Simulation summary

Formula & Space group & Case & Method & Result \\
\hline
sodium lithium copper nitride (Na$_{2}$LiCu$_{3}$N$_{2}$) & C2/m, #12 & temperature: 300 & r2SCAN & ratio of κ$_{L}$ in the most conductive direction to that in the least conductive at room temperature (Boltzmann transport, r²SCAN) 1.45; lattice contribution to the thermal conductivity at room temperature (directional average, single isotope per element, r2SCAN + BTE) 2.33 W/m·K; ratio of coherence conductivity κ$_{c}$ to total lattice thermal conductivity κ$_{L}$ at room temperature (BTE with the r2SCAN functional) 10 %; proportion of heat-carrying phonon scattering due to four-phonon interactions in an r2SCAN BTE calculation at room temperature 20 % \\
Mg5CuHg3 & P63/mcm & - & r²SCAN, from the optical spectrum & plasma frequency of the conduction electrons 6.33 eV \\
intermetallic SrPd & Fm$\bar{3}$m, #225 & - & a learned potential, on a structure that the potential relaxed and DFT didn't & volume after relaxation with a machine-learning interatomic potential instead of DFT 28.75 Å³ per atom; E$_{f}$ (MLIP energy and geometry, not DFT-relaxed) -0.420 eV atom⁻¹; ML-potential decomposition energy (negative if stable, structure relaxed by the potential and not by DFT) 172 meV/atom \\
Ca3PbTi4O12 & Pm & - & r²SCAN+rVV10 & E$_{form}$ -3.3 eV atom⁻¹ \\